Simulation summary

According to r2SCAN shifted to the HSE06 gap, Sr2HfO4 in I41/acd, No. 142 has a refractive index at 589 nm (E ⊥ c) of 1.92 and a c-axis refractive index at 589 nm of 1.96.